compound	space group	case	theory	result
MgO	-	(10-10)-oriented slab, ~14 Å thick, outermost Mg replaced by Cd	PBEsol	electron affinity 3.99 eV
CsP4F13	I-4, tetragonal	-	LDA	calculated widest gap near the Fermi level 4.502 eV; calculated gap between filled and empty levels 4.502 eV
In7P2As5	R3m, rhombohedral	neutral As(P) (site 2 of 2), calculated in a cell of 42 atoms	HSE06+D4	calculated widest gap near the Fermi level 0.590 eV; calculated gap between filled and empty levels 0.590 eV
NbNiAl2	I-4m2, tetragonal	(100) face, 9.4 Å slab	r2SCAN	work function 4.21 eV